* (010)-oriented silicon dioxide surface [Cc, no. 9], 8.8 Å slab: DFT (PBE) ionization energy 6.6 eV; vs lab value: SiO2 (amorphous): ionisation energy = 9.4 eV
* ordered Sn$_{0.25}$Ge$_{0.75}$ [R3m, no. 160], neutral germanium vacancy (next to 3 Ge and 1 Sn), tin-rich, 28 atoms/cell: DFT (PBEsol) formation energy 1.6 eV